DFT results

Task: estimate the WC result for TiPdSi₂ (P4/mmm, No. 123).
Answer: density of states within about 0.2 eV of the Fermi level 0.497 states/eV per atom and mean Fermi velocity 4.317 10⁵ m/s

Task: estimate the GGA-PBEsol result for TaWSi₄ (Cmmm, No. 65) (-2.25% axial strain in the [001] direction).
Answer: density of states within about 0.2 eV of the Fermi level 0.242 states/eV per atom, energy relative to the unstrained cell 9.985 meV/atom and uniaxial stress, positive in tension -10.25 GPa